DFT results

Within r2SCAN meta-GGA, C2 Na1 Zr6(0001) (space group P-3m1, #164) is found to have a γ_surf of 0.33 J m⁻².
BaRu21 (space group P-62m) was studied in r2SCAN meta-GGA, where its cell volume per atom equals 15.9 Å³/atom.
La2AsF2 (space group P-3m1) was studied in r2SCAN meta-GGA, where its cell volume per atom equals 21.7 Å³/atom.
Within r2SCAN meta-GGA, KVO2 (space group R-3m) is found to have a crystallographic density D_x of 4.13 g/cm³, an energy relative to competing phases of 65 meV per atom and a cohesive energy (E_coh) of 5.07 eV/atom.
AuBe5-type ZrCu5 was studied in r2SCAN meta-GGA, where its calculated bandgap equals 0.00 eV.
Ba1 K1 Mn1 O6 U1 (space group P4/nmm, #129) was studied in r2SCAN meta-GGA, where its elastic shear modulus equals 62 GPa and its elastic modulus (E) equals 157 GPa.
Within r2SCAN meta-GGA, Be1 Cd1 Te2 (space group P-4m2, #115) is found to have a crystallographic density D_x of 5.48 g/cm³, an energy relative to competing phases of 62 meV per atom and a cohesive energy (E_coh) of 2.81 eV/atom.
Within r2SCAN meta-GGA, wurtzite-kesterite Ag2ZnSiS4(10-2) is found to have a γ_surf of 0.44 J m⁻².
B2 Ba5 Be1 N6(100) (space group P4/mmm, #123) was studied in r2SCAN+rVV10 (remark: may be polar), where its γ_surf equals 1.43 J m⁻².
Pb1 S2 Sr1 (space group P4/mmm, #123) was studied in r2SCAN+rVV10, where its cell volume per atom equals 26.7 Å³/atom.
Pb3Zr2TiO12 (space group P2/c) was studied in r2SCAN+rVV10, where its cell volume per atom equals 12.5 Å³/atom.
danburite (CaSi2B2O8) was studied in HSE06 hybrid DFT, where its calculated bandgap equals 7.68 eV.